DFT results

## PdCu2Be6 (I41/amd)
r2SCAN+rVV10 results
volume: 9.2 Å³ per atom

## NiPtSi2 (Pmc21), (102) surface, no spin
r²SCAN results
surface energy: 1.61 J/m²

## Sr$_3$Fe$_2$TiO$_9$ (P4/mmm)
r2SCAN+U results
largest atomic moment: 3.49 μB
magnetisation: 0.54 T
size of the spin polarisation at Fermi level: 92 %
lead of parallel spins over the best other order: 6 meV per magnetic atom

## W$_{13}$PbAs$_2$ (P4/mmm)
r²SCAN results
net moment: 0.00 μB per atom

## WIr$_7$ (Fm-3m)
r²SCAN results
density: 22.13 g/cm³
energy above competing phases: 41 meV/atom
cohesive energy: 7.38 eV/atom
states at Fermi level: 0.63 per eV per atom

## Sr$_{12}$Fe$_{14}$O$_{33}$ (I-4)
r2SCAN+U results
net moment: 0.17 μB per atom

## lithium metagallate (LiGaO$_2$) (Fd-3m)
r²SCAN results
density: 5.16 g/cm³
energy above competing phases: 40 meV/atom
cohesive energy: 4.70 eV/atom
measured: LiGaO2 (orthorhombic, class 2mm, Pna21): density 4.19 g/cm³

## RbPbBiF$_6$ (Cm)
r2SCAN+U results
energy of formation: -2.69 eV per atom

## BaSr$_3$In$_2$O$_6$Cl$_2$ (P2$_1$)
r2SCAN+rVV10 results
volume: 17.6 Å³ per atom

## Na2Co5O10 (P21/m)
r2SCAN+U+rVV10 results
net moment: 0.00 μB per atom

## BC$_2$N (R3m)
HSE06 with spin-orbit coupling results
excess of the least direct gap over the band gap by HSE06 with spin-orbit coupling: 2.23 eV
narrowing of HSE06's band gap by spin-orbit coupling: 0.00 eV

## Ag$_2$Au$_3$Sc$_5$O$_{10}$ (C2/m)
r²SCAN results
energy of formation: -2.47 eV per atom